Q: What does ωB97M-V/SMD//B3LYP-D4 give for the aqueous cleavage of the Si-O bond of Si(CH3)2(OH)-OH (a cluster model of a low-k organosilicate) by HF2⁻ (3 further explicit waters, etchant at 1 mol/L, associative path) (remark: this method missed its lab check; the change with temperature is unreliable)?
A: The Gibbs free energy of activation ΔG‡ at 80 °C for the greatest climb from the reactants or any previously reached minimum is 71.5 kJ/mol and the lg(k/s⁻¹) per bond from Eyring theory at 80 °C and c(etchant) = 1 mol/L is 2.3.

Task: estimate the r2SCAN-D4//ωB97X-D3(BJ) result for the reaction W(CO)₃(PH₃)(g) + e⁻ → W(CO)₂(PH₃)(g) + CO⁺(g) + 2e⁻ (remark: not checked against measurements).
Answer: thermodynamic energy threshold E_thr at 0 K 16.46 eV

Task: estimate the ωB97M-V/SMD//B3LYP-D4 result for Si–Si bond rupture in aqueous medium with HF as the etching species (silicon represented by the cluster Si(SiH₃)F₂–SiH₃) (6 further explicit waters, etchant at 1 mol/L, associative path) (remark: this method missed its lab check).
Answer: electronic energy of the product complex relative to the isolated reactants -175.4 kJ/mol

Task: estimate the rev-vdW-DF2 result for a pseudomorphic Co overlayer on clean cubic TaN(100) (remark: the same calculation in r2SCAN+rVV10 missed its lab check on wetting; depends on the slab's thickness, as the crystal is unstable; a layer relaxed to another structure in this method; includes a change of the substrate itself; a soft, vacancy-free slab, unlike the real crystal; the slab's layers can slide, which moves energies by 0.2 eV).
Answer: film growth energy per atom for ML 1 with unstrained bulk metal as the reference (negative sign = wetting) 0.84 eV, film growth energy per atom for monolayer 2, referenced to the relaxed bulk metal -0.02 eV, excess surface energy of the monolayer-covered substrate over the bare substrate, bulk-metal reference 1.41 J m⁻² and Eb(1 ML) = (E_slab + N E_atom − EML/slab)/N 4.33 eV

Task: estimate the ωB97M-V//ωB97X-D3(BJ) result for cleavage of free Al(SiH₃)Cl₂⁺ into Al(SiH₃)Cl and Cl with the charge retained on the Cl fragment (remark: not checked against measurements).
Answer: dissociation energy (T = 0 K) 8.49 eV

Task: estimate the r2SCAN result for an O atom (neighbours Ga at 1.85 Å (which has 4 O), In at 2.19 Å (6 O), In at 2.23 Å (6 O), In at 2.63 Å (6 O); 3.93 Å from the defect) at an O vacancy (charge +2; the missing O was bonded to 2 Ga and 1 Zn; nearest metals Ga at 2.3 Å, Zn at 2.4 Å, Ga at 2.4 Å, Ga at 3.1 Å and In at 3.5 Å) in amorphous form of InGaZnO₄ (remark: not checked against measurements; a learned potential made the glass; without the cell's charged background, about 0.2 eV higher per unit of positive charge; with the core hole its sign may differ).
Answer: O 1s binding energy shift in the initial-state approximation, relative to the O mean in the pristine film 0.00 eV and O 1s binding energy shift without final-state effects, relative to the same atom in the absence of the defect 0.47 eV

Q: What does binary-encounter-Bethe (BEB) theory on Hartree-Fock orbitals with an ωB97M-V threshold give for gaseous Ir(MeCp)(cod) (name: (1,5-cyclooctadiene)(methylcyclopentadienyl)iridium) (remark: not checked against measurements; Hartree-Fock's electronic state may differ from DFT's)?
A: The σ_max (total electron-impact ionization) is 38.9 Å² and the electron energy at which the ionization cross section peaks is 74 eV.

Task: estimate the ωB97X-D3(BJ) result for the gas-phase silylation reaction TiF₄ + SiH₄ → Ti(SiH₃)F₃ + HF.
Answer: bond length r(Ti–F) (reactant 1, reacting bond) 1.74 angstrom, BO_Mayer(Ti–F) of the reacting bond in reactant 1 0.98, Ti Hirshfeld charge (first reactant) 0.84 e, reacting H-Si bond distance in reactant 2 1.48 angstrom and Mayer bond order of the reacting H-Si bond in the second reactant 0.96

Q: What does transition-state theory on optB88-vdW//r2SCAN+rVV10 give for the reaction [C2H2N3]H* + HfCl4 → [C2H2N3]HfCl3* + HCl at a full inhibitor layer of 1,2,4-triazole (bound by triazole → C2H3N3*; 3.8 per nm²) on bare Ru(0001) surface (1.57 nm² cell, gas at 10 Pa) (remark: not checked against measurements; from a constrained structure, not a true saddle; the true top may be higher; with estimated vibrations)?
A: The Arrhenius activation energy of the surface reaction starting from the adsorbed state at 250 °C is 1.64 eV, the log10[k(250 °C)/s⁻¹] for the adsorbed precursor state reacting is -2.7 and the log10 of the reactive sticking coefficient at 250 °C is 0.0.

Q: What does r2SCAN-D4//PBE0-D3(BJ) give for the gas-phase reaction PH2(nPr) → PH + C3H8 (remark: not checked against measurements)?
A: The enthalpy of reaction at 298 K is 186.1 kJ/mol.

Task: estimate the r2SCAN result for a Zn atom (neighbours O at 1.90, 1.98 and 1.99 Å; nearest metal Zn at 2.91 Å; 1.93 Å from the defect) with the most spin in its sphere at an O vacancy (charge +1; the missing O was bonded to 1 Ga and 2 Zn; nearest metals Ga at 1.6 Å, Zn at 1.9 Å, Zn at 1.9 Å, Zn at 3.4 Å and Zn at 3.5 Å) in a-GaZnO (Ga:Zn = 1:1) (remark: not checked against measurements; a learned potential made the glass; the isotropic part lacks core polarization; this form is never the stable one in HSE06).
Answer: isotropic ⁶⁷Zn hyperfine coupling constant 242 MHz, zinc-67 principal hyperfine parameter A of smallest magnitude 231 MHz, ⁶⁷Zn hyperfine principal value (intermediate in magnitude) 236 MHz and principal value of A(⁶⁷Zn) with the largest magnitude 260 MHz

Task: estimate the r2SCAN+rVV10 on rescaled rev-vdW-DF2 geometries result for RuSi(110) (CsCl prototype, Ru/Si termination) with C on one Si site 4.2 Å deep (C relaxes off the site) (remark: the same calculation in rev-vdW-DF2 missed its lab check on pure metals).
Answer: substitution energy E_subst with CH₄ gas minus 2 H₂ as the C source and solid Si as the Si sink 4.35 eV

Q: What does rev-vdW-DF2 give for H₂O(ads) on F-precovered Mo(110) with an F areal density of 10.7 × 10^14 cm⁻² (1.12 nm² cell) (remark: the layer has a lower arrangement that the search missed)?
A: The net QTAIM charge on the adsorbate is 0.07 e, the change in surface work function after adsorption is -0.41 eV and the wavenumber of the stiffest harmonic adsorbate mode is 3466 cm^-1.

Q: What does optB88-vdW//r2SCAN+rVV10 give for the reaction RuO3(OH)* + H2 → RuHO3* + H2O on Cu2O(100) with 5.6 bridging OH per nm² (a model of copper's native oxide), carrying the product of O-H* + RuO4 → O-RuO3(OH)* (1.43 nm² cell) (remark: not checked against measurements; the precursor's own reaction is doubtful)?
A: The reaction energy from the separated reactants to the separated products is 0.09 eV.

Task: estimate the HSE06 + transition-state theory with r2SCAN prefactors result for O-vacancy defect in a-In-Ga-Zn-O of metal composition In:Ga:Zn = 5:1:6 (atomic) (mean over samples) (remark: a learned potential made the glass; not checked against measurements).
Answer: activation energy for defect diffusion (charge +2, 100–400 °C) 1.24 eV

Task: estimate the HISS result for nitrogen substituting for oxygen (N_O) in monoclinic hafnium dioxide (space group P2₁/c, #14) (on the O site with 3 Hf neighbours at a mean 2.08 Å, net spin 1 μB at charge +6 and 0 μB at charge +5, in a metastable form at charge +5) (remark: it has rearranged away from the named sites; an unsure charge correction; the host itself traps this carrier about as well; this method missed its lab check).
Answer: (+6/+5) thermodynamic transition level above the valence band edge 0.89 eV and (+6/+5) thermodynamic transition level below the conduction band edge 5.68 eV

Task: estimate the rev-vdW-DF2 result for the band of the Si-H stretch of SiH bonded to Cl and two Si (one mode per cell) at the reacting site before the step Cl* + H* → HCl(g) (with one atom from each of two neighbouring top atoms that aren't dimerised (SiH-Cl and SiH-H); each site atom also has an outer H) on otherwise H-passivated Si(001)-(2×1) surface (2.4 nm² cell) (remark: not checked against measurements).
Answer: IR intensity per cell with the field normal to the surface 0.0 km/mol

Task: estimate the PBE0-D3(BJ) result for the gas-phase reaction Ir(hfac)(C2H4)2 + H2 → IrH(C2H4)2 + Hhfac (hfac: hexafluoroacetylacetonato) (remark: not checked against measurements; the saddle lies below the separated products; oxidative addition wasn't searched).
Answer: one-step barrier height in enthalpy at 298 K with respect to the free reactants 90.5 kJ/mol and single-step activation entropy from isolated reactants at T = 298 K, p = 1 bar -102 J/(mol K)

Q: What does transition-state theory on optB88-vdW//r2SCAN+rVV10 give for the reaction RuCp2 → Ru(C5H5)* + C5H5* (RuCp2 = bis(cyclopentadienyl)ruthenium) on bare W(110) surface (1.13 nm² cell, gas at 10 Pa) (remark: r2SCAN+rVV10 missed its lab check on sticking probabilities; a higher saddle may lie on the way; crowded by its periodic images)?
A: The log10 of the reverse rate constant in s⁻¹ at 250 °C is 0.3 and the log10 of the reactive sticking coefficient at 250 °C is 0.0.

Task: estimate the rev-vdW-DF2 with HSE06 band edges result for sodium substituting for cadmium (Na_Cd) in wurtzite cadmium(II) sulfide (space group P6₃mc, #186) (with the pure elements as reservoirs) (remark: not checked against measurements).
Answer: defect formation energy with EF halfway between the VBM and CBM 0.23 eV and thermodynamically stable charge state at EF = E_VBM + Eg/2 -1 e

Q: What does r2SCAN-D4//ωB97X-D3(BJ) give for the gas-phase dissociative ionization e⁻ + GaMe2I → GaMeI⁺ + CH3 + 2 e⁻ (remark: not checked against measurements)?
A: The thermodynamic energy threshold E_thr at 0 K is 9.67 eV.

Q: What does HSE06 give for PbPt₂O₄ (space group P-1, #2) (r2SCAN structure, axes a < b < c)?
A: The average carrier speed at the Fermi level is 5.23 ×10⁵ m/s.

Task: estimate the LDA on r2SCAN+rVV10 geometries result for a 180° wall with an (010) wall plane in the polar o-phase (Pca2_1) of ZrO₂ (with the tetragonal pattern reversed and the polar layers in register, which is locally Pbca, strained across the polar axis by +3% along a and 0% along b) (remark: not checked against measurements).
Answer: domain wall formation energy per unit area -13 mJ/m² and domain-wall migration barrier for a one-step shift of the whole wall, with O staying in its cation tetrahedron 620.7 mJ/m²

Task: estimate the transition-state theory on HSE06-D3(BJ)//r2SCAN+rVV10 result for the etch step (*O)3Si(CH3) + HF(g) + H2O(g) → (*O)3SiF + CH4(g) + H2O(g) (HF replacing CH3, with H2O as the proton's relay) on amorphous SiO₂ functionalized with Si-CH₃ at 4.1 groups per nm² (at the Si that starts bonded to O at 1.61, O at 1.64, O at 1.66 and C at 1.84 Å, whose 1.84 Å bond breaks, 1.45 nm² cell) (remark: r2SCAN+rVV10 missed its lab check on barriers; a lower path may exist; may include the release of crowding strain; one patch of a glass that a learned potential made; one site of one small amorphous model).
Answer: log10 of the elementary-step rate constant in s⁻¹ from the adsorbed state at T = 25 °C -29.5, log10 of the elementary-step rate constant in s⁻¹ from the adsorbed state at T = 250 °C -11.9 and log10 of the elementary-step rate constant in s⁻¹ from the adsorbed state at T = 600 °C -2.6